| Crystal | Symmetry | System | Method | Result |
|---|---|---|---|---|
| Bi2SeS2 | Pnma | - | rev-vdW-DF2 | energy of formation -0.40 eV per atom |
| CoAu2O5 | P-1 | (001) surface | r2SCAN meta-GGA | work function 6.72 eV |
| moganite (silica) | C2/c | sulfur at an interstitial site (S_i) | r2SCAN, against HSE06's band edges | defect's donor level, below the conduction-band bottom 5.35 eV; defect's acceptor level, above the valence-band top 5.11 eV; defect's deepest level, from the nearer band edge 2.67 eV |
| Ba2AsBr | R-3m | - | r2SCAN meta-GGA | energy of formation -1.90 eV per atom |
| Si2Se | P2/c | - | evGW0 from r2SCAN | least direct gap by evGW0 2.21 eV |
| LuBi16Sc15O48 | R3 | - | r2SCANh | net moment 0.00 μB per atom |
| Fe7Ga6 | R-3m | neutral iron vacancy defect (Vac_Fe) | r2SCAN meta-GGA | change of the net moment by a vacancy -2.07 μB |
| (02-21)-oriented stannum indium sulfide surface | R3m | - | r2SCAN+rVV10 | surface energy 0.46 J/m² |
| (001)-oriented trivanadium pentoxide surface | P2/c | - | r2SCAN+U | adsorption energy of NH3 on a metal or metalloid ion -1.36 eV |
| Pd5Te | C2/m | (023) surface | r2SCAN meta-GGA | surface energy 1.11 J/m² |
| Mg26SiSe27 | Fm-3m | - | r2SCAN meta-GGA | energy of formation -1.40 eV per atom |
| GeSiTe3 | P-31m | (10-13) surface | r2SCAN+rVV10 | surface energy 0.26 J/m² |